Calculated properties

The recoil ejection of F from the surface of fluorine-modified monolayer MoS2 with 1.4 F per nm² (kick along the outward normal to the F atom, which has 1 F-S bond to the surface and is outermost, 1.40 nm² cell at 0 K, one trajectory after a recoil of 2.715 eV) was studied in r2SCAN molecular dynamics, where its normal translational energy E_n of F at time 10.26 fs equals 2.05 eV, its normal translational energy E_n of F at time 23.44 fs equals 1.19 eV, its normal translational energy E_n of F at time 40.62 fs equals 0.74 eV, its normal translational energy E_n of F at time 60.23 fs equals 0.59 eV and its normal translational energy E_n of F at time 79.84 fs equals 0.55 eV.